Calculated properties

Crystal	Case	Functional	Result
ruthenium	thin film exposing the (0001) face, slab thickness of about 8 Å	r2SCAN	mean density of states in a window of roughly ±0.2 eV centred on E_F 1.163 states/eV per atom
hcp cobalt(10-10) surface	10.6-Å-thick slab	PBEsol	mean density of states in a window of roughly ±0.2 eV centred on E_F 0.878 states/eV per atom; spin polarization around the Fermi energy -66.58 %; largest on-site spin moment 1.815 Bohr magnetons